DFT results

the reaction Al(acac)(CH3)2* → Al(acac)(CH3)* + CH3* on Mo(111) (acac: acetylacetonate) was studied in harmonic transition-state theory on optB88-vdW//rev-vdW-DF2 (remark: the same calculation in rev-vdW-DF2 missed its lab check on barriers), where its 200 °C forward rate constant, log10(k/s⁻¹) equals 7.8, its 300 °C forward rate constant, log10(k/s⁻¹) equals 8.8, its 400 °C forward rate constant, log10(k/s⁻¹) equals 9.6, its log10 of the backward rate constant in site⁻¹ s⁻¹ at 300 °C and unit coverages equals 3.9 and its log₁₀ of the surface reaction probability per collision from the gas phase at 300 °C equals 0.0.
the surface step CH2C(CH2)CH2O* + O* → CH2C(CH)CH2O* + OH* on the (10-15) face of ruthenium was studied in harmonic transition-state theory on rev-vdW-DF2 (remark: this method missed its lab check on barriers), where its log10(kf/s⁻¹) at 200 °C, per site at unit coverages equals -2.5, its log10(kf/s⁻¹) at 300 °C, per site at unit coverages equals 0.2, its log10(kf/s⁻¹) at 400 °C, per site at unit coverages equals 2.1 and its log10 of the backward rate constant in site⁻¹ s⁻¹ at 300 °C and unit coverages equals 2.4.
Within harmonic transition-state theory on optB88-vdW//rev-vdW-DF2, CH2CH(O)CHC(a) → CHCH(O)CHC(a) + H(a) on the Ir(111) facet (remark: the same calculation in rev-vdW-DF2 missed its lab check on barriers) is found to have a 200 °C forward rate constant, log10(k/s⁻¹) of 5.2, a 300 °C forward rate constant, log10(k/s⁻¹) of 6.6, a 400 °C forward rate constant, log10(k/s⁻¹) of 7.6 and a log10 of the backward rate constant in site⁻¹ s⁻¹ at 300 °C and unit coverages of 9.3.
the reaction BN* → B* + N* on Rh(211) was studied in harmonic transition-state theory on optB88-vdW//rev-vdW-DF2 (remark: the same calculation in rev-vdW-DF2 missed its lab check on barriers), where its 200 °C forward rate constant, log10(k/s⁻¹) equals -0.7, its 300 °C forward rate constant, log10(k/s⁻¹) equals 1.7, its 400 °C forward rate constant, log10(k/s⁻¹) equals 3.3 and its log10 of the backward rate constant in site⁻¹ s⁻¹ at 300 °C and unit coverages equals 2.8.